Calculated properties

β-AgVO3 (Cm, #8), molybdenum atom occupying a vanadium lattice site (Mo(V)), 2a position, fractional coordinates 0.42, 0, 0.64, equilibrated with the crystal's decomposition phases by r2SCAN with HSE06 band edges => formation energy at the VBM for charge state +1 -1.26 eV, formation energy at the VBM for charge state 0 1.02 eV
NaVO2F2 (P21, #4) by r2SCAN meta-GGA => S_vib(50 K) 9.6 J/(mol K)
Y2Os2Ge2B (C2/m, #12), 189Os nuclear gamma resonance (NGR) spectrum by r2SCAN meta-GGA => δ(Os) relative to the ¹⁸⁹Ir source -0.26 mm/s, eQV_zz(Os) -6.44 mm/s, Vzz at the Os nucleus -9.05 ×10²¹ V/m², EFG asymmetry (Os) 0.86
La2MgFeC (P4/mmm, #123) by r2SCAN with spin–orbit coupling => magnetocrystalline anisotropy coefficient -1.05 MJ/m³, anisotropy energy E_ani -0.74 meV per magnetic atom